Computed values

- Ru₂NbMg in P4/mmm, no. 123, (100)-oriented surface, terminated by a half-occupied layer of Ru, with MgNb beneath: DFT (r2SCAN) surface formation energy 2.49 J/m^2
- hcp Al in P63/mmc, (10-10) surface, ending in Al over Al: DFT (r2SCAN) surface formation energy 0.86 J/m^2 [lab value: Al (Fm-3m): mean surface energy = 0.98 J/m² (solid-vapor surface)]
- V₂O₅ in Fdd2, no. 43, (110)-oriented surface, O-terminated, with O and V beneath: DFT (r2SCAN) surface formation energy 0.37 J/m^2
- Cs₃SbS₃ in P2₁3, no. 198, (100)-oriented surface, S-terminated, with 2 Cs beneath: r2SCAN+rVV10 surface formation energy 0.25 J/m^2
- Ag₄Sc in I4/m, no. 87, (121)-oriented surface, Ag4Sc-terminated, with Ag4Sc beneath: DFT (r2SCAN) surface formation energy 1.21 J/m^2
- CoMn₃ in Immm, no. 71, (112)-oriented surface, CoMn3-terminated, with CoMn3 beneath: DFT (r2SCAN) surface formation energy 1.98 J/m^2
- MgMo2O7 in P21/c, (001) surface, ending in O over O and MgO2: DFT (r2SCAN) surface formation energy 0.21 J/m^2
- BiAgCa in P6₃mc, no. 186, (101̄0)-oriented surface, AgBi-terminated, with 2 Ca beneath: r2SCAN+rVV10 surface formation energy 1.01 J/m^2
- Zn₂AsPO₇ in Cm, no. 8, (010)-oriented surface, Zn-terminated, with O beneath: DFT (r2SCAN) surface formation energy 0.97 J/m^2
- lacunar spinel Ti₄GaS₈, (110)-oriented surface, terminated by S (out of TiS), with a half-occupied layer of S, Ti (out of TiS), GaTi₂S₄, TiS, 2 S, TiS and GaTi₂S₄ beneath: DFT (r2SCAN) surface formation energy 0.59 J/m^2
- C₂H₁₂F₆N₂O₆P₂U₂ in P1̄, no. 2, (011)-oriented surface, HF-terminated, with H and O beneath: r2SCAN+rVV10 surface formation energy 0.38 J/m^2
- Ti₄NiS₈ in C2/m, no. 12, (201̄)-oriented surface, terminated by a half-occupied layer of Ni, with 4 S beneath: DFT (r2SCAN) surface formation energy 0.31 J/m^2
- Fe₂GeO₄ in I4₁/a, no. 88, (001)-oriented surface, terminated by a half-occupied layer of Fe₂O₄, with Ge, Fe₂O₄ and Ge beneath: r2SCAN+U surface formation energy 1.16 J/m^2
- Zn2SnGeN4 in Pmn21, (120) surface, ending in ZnN over Sn, N and ZnN: DFT (r2SCAN) surface formation energy 1.51 J/m^2
- Heusler MnCo₂Si in Fm3̄m, no. 225, (110)-oriented surface, MnCo2Si-terminated, with MnCo2Si beneath: DFT (r2SCAN) surface formation energy 2.41 J/m^2
- RhPdAgO₄ in Imma, no. 74, (011)-oriented surface, terminated by a half-occupied layer of Pd, with Ag beneath: DFT (r2SCAN) surface formation energy 1.23 J/m^2
- InAlCl4 in Pnma, (001) surface, ending in Cl over Cl and 2 Cl: r2SCAN+rVV10 surface formation energy 0.15 J/m^2
- GaGd in Cmcm, no. 63, (010)-oriented surface, Gd-terminated, with Ga beneath: DFT (r2SCAN) surface formation energy 0.83 J/m^2
- CsSCN in Pnma, (010) surface, ending in CsSCN over CsSCN: r2SCAN+rVV10 surface formation energy 0.20 J/m^2
- Tutton's salt Cs₂Fe(SO₄)₂·6H₂O, (102̄)-oriented surface, terminated by H (out of OH), with O, 2 H, H, O (out of OH) and OH beneath: r2SCAN+U surface formation energy 0.27 J/m^2
- cubic perovskite TiBaO₃, (211)-oriented surface, terminated by a half-occupied layer of O, with BaTiO beneath: DFT (r2SCAN) surface formation energy 0.88 J/m^2
- Au₃F₈ in P2₁/c, no. 14, (100)-oriented surface, F-terminated, with F, F and Au beneath: r2SCAN+rVV10 surface formation energy 0.25 J/m^2
- La2NiIrO6 in P21/c, (11-3) surface, ending in O over 3 O: DFT (r2SCAN) surface formation energy 1.38 J/m^2
- Al₉Co₂Eu in P6/mmm, no. 191, (112̄0)-oriented surface, terminated by a half-occupied layer of Al, with 2 Al and EuCo₂Al₃ beneath: DFT (r2SCAN) surface formation energy 1.52 J/m^2